r²SCAN run on NaCrVF6 (space group R3) finished: net spin moment = 0.00 μB per atom
r²SCAN run on sodium orthovanadate (space group R3c) finished: net spin moment = 0.00 μB per atom
r2SCAN+U run on Tl2V2Cl5F (space group P4/mmm) finished: net spin moment = 0.00 μB per atom
r²SCAN run on CsPb3O6 (space group C2/m) finished: net spin moment = 0.00 μB per atom
r2SCAN+rVV10 run on AgErSe2 (space group R-3m) (remark: 4f moments left out) finished: net spin moment = 0.00 μB per atom
r²SCAN run on Cs2ThI3Cl3 (space group P31m) finished: net spin moment = 0.00 μB per atom
r²SCAN run on La2PtGe6 (space group Amm2) finished: net spin moment = 0.00 μB per atom
r2SCAN+rVV10 run on beryllium metaphosphate (space group P6_1) finished: net spin moment = 0.00 μB per atom
r²SCAN run on TlMnBr4 (space group R-3) finished: net spin moment = 0.67 μB per atom
PBE run on Li2W2O7 (space group C2/m) finished: net spin moment = 0.00 μB per atom
PBE run on MnCr3Te6 (space group R-3) finished: net spin moment = 1.31 μB per atom
r²SCAN run on Tl2Cu3O4 (space group I4/mmm) (remark: the magnetic order is undecided) finished: net spin moment = 0.10 μB per atom
r²SCAN run on Eu4Bi2O (space group I4/mmm) (remark: the magnetic order is undecided) finished: net spin moment = 4.00 μB per atom
r²SCAN run on K5Ag3F12 (space group C2/m) finished: net spin moment = 0.00 μB per atom
r²SCAN run on La3Ag3As4 (space group C2/m) finished: net spin moment = 0.00 μB per atom
HSEsol run on CsNa2Zn3Sb3 (space group P-6m2) finished: net spin moment = 0.00 μB per atom
r2SCAN+rVV10 run on RbNi3Te3 (space group Fmmm) (remark: the magnetic order is undecided) finished: net spin moment = 0.24 μB per atom
HSEsol run on KNa2AsS4 (space group I-42m) finished: net spin moment = 0.00 μB per atom
PBE+U run on iron vanadate (space group I-4) finished: net spin moment = 0.00 μB per atom
r²SCAN run on LaGaOS2 (space group Pbcm) finished: net spin moment = 0.00 μB per atom
PBE0 run on CsPb2F5 (space group I-4m2) finished: net spin moment = 0.00 μB per atom
r²SCAN run on Cs2GeP2 (space group Ibam) finished: net spin moment = 0.00 μB per atom
r2SCAN+U run on Ba3VO3(BO3) (space group P-1) finished: net spin moment = 0.00 μB per atom
PBE run on Na5NpO6 (space group C2/m) finished: net spin moment = 0.00 μB per atom
r2SCAN+rVV10 run on LiIn2AsSe2 (space group I-4m2) finished: net spin moment = 0.00 μB per atom
r2SCAN+rVV10 run on Sn2OI2 (space group Ibam) finished: net spin moment = 0.00 μB per atom
rev-vdW-DF2 run on ordered Br0.5Cl3.5O (space group P1) finished: net spin moment = 0.00 μB per atom
r2SCAN+D3 run on lithium aluminum telluride (space group P3m1) finished: net spin moment = 0.00 μB per atom
r²SCAN run on Ti2TcZn (space group Fm-3m) finished: net spin moment = 0.00 μB per atom
r²SCAN run on Li3SmMg4 (space group I-42d) (remark: 4f moments left out) finished: net spin moment = 0.00 μB per atom
r2SCAN+rVV10 run on CsGeBrCl2 (space group Cm) finished: net spin moment = 0.00 μB per atom
r2SCAN+U run on CrTi2O5 (space group Pmma) finished: net spin moment = 0.00 μB per atom